Simulation summary

## manganese aluminum silicide Mn₂AlSi in #123, (110) surface plane, 4.1 Å thick layer
DFT (r2SCAN) results
E_vac − E_F: 4.6 eV

## lanthanum zinc oxide La₄Zn₂O in #139, (001) surface plane, 21.8 Å thick layer
MACE-MPA-0 (machine-learned potential) results
specific surface energy: 0.6 J m⁻²

## hafnium palladium silicide Hf₂PdSi₂ in #71, (100) surface plane, 7.6 Å thick layer
MS0 results
density of states N(E) averaged over approximately E_F ± 0.2 eV: 0.756 states/eV per atom

## Cd3HgZn2Te6 in Pm, neutral Zn vacancy (site 2 of 2), 24-atom cell, from the pure elements
DFT (r2SCAN) results
ΔE_f: 2.5 eV

## intermetallic Co₂Pt₃Cu (110) in #123, 7.6 Å thick layer
EV93 results
density of states N(E) averaged over approximately E_F ± 0.2 eV: 0.893 states/eV per atom
spin polarisation in the vicinity of the Fermi level: -52.64 %
max. atomic spin moment m_s: 2.098 μB

## W₃SeS in #63
PET-OMat-S (machine-learned potential) results
remark: doubtful: it includes the strain energy of another functional's geometry
formation energy per atom: 0.1 eV atom⁻¹

## potassium magnesium gold selenide KMgAuSe₂ in #13, neutral Mg-site vacancy (V_Mg), 30-atom simulation cell, with respect to the elemental phases
hybrid DFT (HSE06) results
remark: doubtful: it includes the strain energy of another functional's geometry
ΔE_f: 4.1 eV

## infinite-layer CaCuO₂
HSEsol results
density of states N(E) averaged over approximately E_F ± 0.4 eV: 0.132 states/eV per atom